formula, symmetry, method, maximum ρλ over the transport axes [×10⁻¹⁶ Ω m²]
HfTiZn6, P4/mmm, r²SCAN, 18.6
FePd9Ga2, P4/mmm, r²SCAN, 27.8
La4Pd2Ga5, P2/m, r²SCAN, 31.3
Mg6PtAg, R-3m, r²SCAN, 12.3
Pd7Au3Zn2, Fmmm, r²SCAN, 13.0
Ni5Zn2Ga, I4/mmm, r²SCAN, 13.6
LaPt3P, P4mm, r²SCAN, 16.3
Sr3Pt2Cu4, C2/m, r²SCAN, 35.4
Pt2FeAl, Pmmn, r²SCAN, 29.7
Hf2InB2, Cmmm, r²SCAN, 20.0
La2PtAuGe4, Amm2, r²SCAN, 34.7
Ti4Nb2In2C, I4/mmm, r²SCAN, 25.7